At the WC level, hexagonal close-packed nickel (at 4.5 GPa) shows a net magnetic moment μ of 0.64 μ_B/atom. In the lab, Ni (Fm-3m) at ambient pressure shows a saturation moment per atom of 0.6 μB (bulk value).

At the SevenNet-l3i5 (machine-learned potential) level, Cr2FeRuN (space group No. 123) (at 3 GPa) shows an average volume per atom of 10.7 Å3/atom.

At the PBE0@PBE level, LiNbO3-type magnesium metasilicate (-2.4% biaxial strain in the (0001) plane) shows a computed min. direct gap of 8.264 eV. In the lab, unstrained MgSiO3 (enstatite, Pbca) shows a band gap of 8.8 eV (300 K, normal-incidence specular reflectance).

At the PBE+U level, Li4RuCoO6 (space group No. 5) shows an enthalpy of formation of -1.91 eV/atom.